Computed values

We ran r2SCAN meta-GGA on Ag2 Be1 O4 Si1 (I-4) and found that its me* is 0.42 m_0.
When HfPtO4 (I41md) is calculated with GGA-PBEsol, the me* is 0.99 m_0.
We ran TASK on Al1 Ga1 N4 Sc2 (Pmmm) and found that its me* is 0.33 m_0.
When Cd1 Na2 O4 Zr1 (I-4) is calculated with r2SCAN meta-GGA, the me* is 0.55 m_0.
We ran rVV10 on Sc2Se2Te (R-3m) and found that its me* is 0.77 m_0.
When Bi1 Ca2 Cd2 K4 Sb3 (Fmm2) is calculated with r2SCAN meta-GGA, the me* is 0.13 m_0.
When Be2 Br6 Cs1 K1 (Cm) is calculated with GGA-PBEsol, the me* is 0.36 m_0.
When Hf1 Sr2 Te4 (Pbam) is calculated with MGGAC, the me* is 0.54 m_0.
We ran LMBJ on Al4AsP3 (Pmm2) and found that its me* is 0.35 m_0.
We ran GGA-PBEsol on NiY2GeO6 (R-3) and found that its me* is 2.93 m_0.
We ran WC on As1 K1 Na2 (Fm-3m) and found that its me* is 0.07 m_0.
We ran EV93 on In1 N4 Sc2 Y1 (I-4m2) and found that its me* is 0.34 m_0.